[TM] PtBi2 [P-3m1], neutral O interstitial, 27-atom cell: density of states within about 0.4 eV of the Fermi level = 0.504 states/eV per atom
[r2SCAN] Co₅Ni₃Si₄ [Pm, no. 6], arsenic replacing silicon (As_Si) (site 4 of 4), 1 in 8: lattice constant a = 4.917 Å, lattice constant b = 3.671 Å, lattice constant c = 7.014 Å, mean distance from the doped site to its 10 nearest neighbours = 2.420 Å, change in volume per atom = 1.417 %